Simulation summary

Q: What does PBE give for Ca₂SrZr₃O₉ (P4/mmm)?
A: The lowest optical phonon at the zone centre (negative if imaginary) is -160.6 cm⁻¹.

Task: estimate the Stillinger-Weber (force field) result for ordered CdSe₀.₇₅S₀.₂₅ (P4̄3m).
Answer: lowest optical phonon at the zone centre (negative if imaginary) 105.8 cm⁻¹

Q: What does PBEsol give for Y₂CdS₄ thiospinel (-1.5% biaxial strain parallel to (001))?
A: The lowest optical phonon at the zone centre (negative if imaginary) is 49.34 cm⁻¹.

Task: estimate the MACE-MPA-0+D3(BJ) (machine-learned potential) result for Be₂HgZn₃S₆ (P3m1).
Answer: lowest optical phonon at the zone centre (negative if imaginary) 20.48 cm⁻¹